DFT results

YNi<sub>2</sub>Pt<sub>3</sub> (Cmmm, #65) / PBEsol / density of states within about 0.4 eV of the Fermi level: 0.935 states/eV per atom / spin polarisation near the Fermi level: -2.26 % / largest spin moment on one atom: 0.075 μB / energy of mixing from YNi5 and YPt5 in the P6/mmm structure: -75.98 meV/atom
Li<sub>2</sub>AgP (P6<sub>3</sub>/mmc, #194), substitutional cadmium impurity at the lithium site, doped with 6.25% cadmium / r²SCAN / density of states within about 0.4 eV of the Fermi level: 0.082 states/eV per atom
Ta5NbN6 (Pm), Sb substituting for Ta (site 1 of 5), 1 in 10 / r²SCAN / density of states within about 0.4 eV of the Fermi level: 0.145 states/eV per atom
YB<sub>6</sub> (Pm-3m, #221) / PBEsol / density of states within about 0.4 eV of the Fermi level: 0.124 states/eV per atom
MoReS<sub>4</sub>, 2D sheet / LDA / density of states within about 0.4 eV of the Fermi level: 0.408 states/eV per atom
NbSiC<sub>2</sub> (P3m1, #156) / r²SCAN / density of states within about 0.4 eV of the Fermi level: 0.338 states/eV per atom
TaW2ZrSe8 (Pmm2) / GFN1-xTB (tight binding) / density of states within about 0.4 eV of the Fermi level: 0.517 states/eV per atom
Sn<sub>3</sub>CGe<sub>2</sub> (P3m1, #156), neutral germanium monovacancy (site 2 of 2), 24-atom host supercell / vdW-DF-C09 / density of states within about 0.4 eV of the Fermi level: 0.311 states/eV per atom
ReMo2WSe8 (Pmm2) / PBE / density of states within about 0.4 eV of the Fermi level: 0.227 states/eV per atom
SnSi<sub>4</sub>C (P3m1, #156), neutral antisite tin on the silicon sublattice (next to 1 Si and 3 Sn), 24-atom supercell, -1.6% in-plane biaxial strain, (0001)-oriented in the ordered crystal's frame / LDA / density of states within about 0.4 eV of the Fermi level: 0.266 states/eV per atom
TaMo (Cmmm), W substituting for Ta, 1 in 16 / PBEsol / density of states within about 0.4 eV of the Fermi level: 0.662 states/eV per atom
Ti<sub>2</sub>NbCN<sub>2</sub> (P3m1, #156) / PBE / density of states within about 0.4 eV of the Fermi level: 0.398 states/eV per atom
TaSnS<sub>2</sub>Se<sub>2</sub> (Pm, #6) / r2SCAN+SOC / density of states within about 0.4 eV of the Fermi level: 0.309 states/eV per atom
Sn2SSeTe2 (P3m1), Bi at the Te position (BiTe) (site 1 of 2), 1 in every 8 substituted / optB88-vdW / density of states within about 0.4 eV of the Fermi level: 0.366 states/eV per atom
BaReO<sub>3</sub> (Pm-3m, #221), substitutional niobium impurity at the rhenium site, doped with 25% niobium / r²SCAN / density of states within about 0.4 eV of the Fermi level: 0.458 states/eV per atom
Ti2HfCN2 (Imm2), neutral N vacancy (site 2 of 2), 30-atom cell / LAK / density of states within about 0.4 eV of the Fermi level: 0.339 states/eV per atom
TiSe (Pnma) / LDA / density of states within about 0.4 eV of the Fermi level: 0.624 states/eV per atom
TaNbCo<sub>4</sub> (F-43m, #216), neutral antisite cobalt on the tantalum sublattice, 24-atom host supercell / PBEsol / density of states within about 0.4 eV of the Fermi level: 1.438 states/eV per atom / spin polarisation near the Fermi level: -12.48 % / largest spin moment on one atom: 0.975 μB
Mg<sub>2</sub>Al<sub>5</sub> (I4/mmm, #139), substitutional cadmium impurity at the magnesium site, site fraction 1/10 / PBE / density of states within about 0.4 eV of the Fermi level: 0.361 states/eV per atom
NbTi<sub>3</sub>O<sub>8</sub> (Cmmm, #65), substitutional vanadium impurity at the titanium site (site 2 of 2), site fraction 1/6 / PBEsol / density of states within about 0.4 eV of the Fermi level: 0.404 states/eV per atom / spin polarisation near the Fermi level: 30.68 % / net spin moment of the cell: 2.774 μB / largest spin moment on one atom: 1.710 μB
W<sub>4</sub>GeSi<sub>7</sub> (Amm2, #38) / PBE / density of states within about 0.4 eV of the Fermi level: 0.158 states/eV per atom
B2 ZrRu (Pm-3m, #221) / r²SCAN / density of states within about 0.4 eV of the Fermi level: 0.302 states/eV per atom
Ti<sub>3</sub>In (Imm2, #44) / PBEsol / density of states within about 0.4 eV of the Fermi level: 1.328 states/eV per atom / Drude plasma energy (mean over directions): 1.961 eV / resistivity times mean free path, ρλ (mean over directions): 29.16 10⁻¹⁶ Ω m² / energy of mixing from Ti and In in the P63/mmc structure: -81.04 meV/atom
SnSi<sub>3</sub>C<sub>2</sub>Ge<sub>2</sub> (P3m1, #156), neutral antisite germanium on the tin sublattice, 32-atom host supercell / PBE (remark: doubtful) / density of states within about 0.4 eV of the Fermi level: 0.118 states/eV per atom
TiTaGe<sub>2</sub>Si<sub>2</sub> (C2, #5), substitutional indium impurity at the silicon site (10-fold site), doped with 25% indium / WC / density of states within about 0.4 eV of the Fermi level: 0.303 states/eV per atom
Heusler LiAg<sub>2</sub>Sn / PBE+rVV10L / density of states within about 0.4 eV of the Fermi level: 0.246 states/eV per atom
InAuSb2 (R3m) / LDA / density of states within about 0.4 eV of the Fermi level: 0.648 states/eV per atom
Ti<sub>2</sub>IrNiGe<sub>2</sub> (Pmn2<sub>1</sub>, #31) / PBE / density of states within about 0.4 eV of the Fermi level: 0.668 states/eV per atom / shear modulus (Hill average): 75.54 GPa / Young's modulus (Hill average): 197.6 GPa
Ta<sub>5</sub>Nb<sub>2</sub>C<sub>7</sub> (C2/m, #12) / PBE / density of states within about 0.4 eV of the Fermi level: 0.327 states/eV per atom
Si2CGe (Cm), As substituting for Ge (site 3 of 4), 1 in 8 / r²SCAN / density of states within about 0.4 eV of the Fermi level: 0.127 states/eV per atom
Sr<sub>2</sub>GaAl<sub>2</sub>Ge (Pmm2, #25), neutral germanium monovacancy, 24-atom host supercell / PBEsol / density of states within about 0.4 eV of the Fermi level: 0.516 states/eV per atom
Li4Ag2InBi (R3m), neutral Li-on-Ag antisite (next to 1 Bi, 3 In and 10 Li), 32-atom cell / r²SCAN / density of states within about 0.4 eV of the Fermi level: 0.247 states/eV per atom